Simulation summary

r²SCAN run on Ni₄NbGe₂ (space group P4₂/mnm, #136) finished: Nb-site Vzz = 2.73 ×10²¹ V/m², Nb quadrupolar asymmetry parameter ηQ = 0.36, magnitude of CQ(Nb) = 21.1 MHz, highest-frequency Nb NQR line = 3.48 MHz, Ni-site Vzz = 1.18 ×10²¹ V/m², Ni quadrupolar asymmetry parameter ηQ = 0.43
r2SCAN+rVV10 run on HfAgFrTe₃ (space group P2₁/m, #11) finished: Fr-site Vzz = -14.2 ×10²¹ V/m², Fr quadrupolar asymmetry parameter ηQ = 0.61, Ag-site Vzz = 1.02 ×10²¹ V/m², Ag quadrupolar asymmetry parameter ηQ = 0.64, Hf-site Vzz = -11.4 ×10²¹ V/m², Hf quadrupolar asymmetry parameter ηQ = 0.17